{"compound": "CuBeBSe3", "space_group": "C2221", "method": "hybrid DFT (HSE06)", "net magnetic moment μ [μB per atom]": 0.00}
{"compound": "K6Ca(NO3)8", "space_group": "R3m", "method": "r2SCANh", "net magnetic moment μ [μB per atom]": 0.00}
{"compound": "Ba2Si6P6S5", "space_group": "C2", "method": "r2SCAN+rVV10", "net magnetic moment μ [μB per atom]": 0.00}
{"compound": "PdTeBr", "space_group": "C2/m", "method": "r2SCAN+rVV10", "net magnetic moment μ [μB per atom]": 0.00}
{"compound": "double perovskite Sr2CrNbO6", "method": "hybrid DFT (HSE06)", "net magnetic moment μ [μB per atom]": 0.00}
{"compound": "KN3", "space_group": "R-3m", "method": "DFT (PBEsol)", "net magnetic moment μ [μB per atom]": 0.00}
{"compound": "CsSnCl3", "space_group": "R3m", "method": "r2SCAN+rVV10", "net magnetic moment μ [μB per atom]": 0.00}
{"compound": "Hf9Re4Se", "space_group": "P63/mmc", "method": "DFT (r2SCAN)", "net magnetic moment μ [μB per atom]": 0.00}
{"compound": "RbKPd2F6", "space_group": "Pmn21", "method": "DFT (r2SCAN)", "net magnetic moment μ [μB per atom]": 0.00}
{"compound": "post-perovskite NaZnF3", "space_group": "Cmcm", "method": "hybrid DFT (HSE06)", "net magnetic moment μ [μB per atom]": 0.00}
{"compound": "Cu2MgZrO4", "space_group": "P-3m1", "method": "r2SCANh", "net magnetic moment μ [μB per atom]": 0.00}
{"compound": "SrHo5IO12", "space_group": "P1", "method": "DFT (PBE)", "remark": "4f moments left out", "net magnetic moment μ [μB per atom]": 0.00}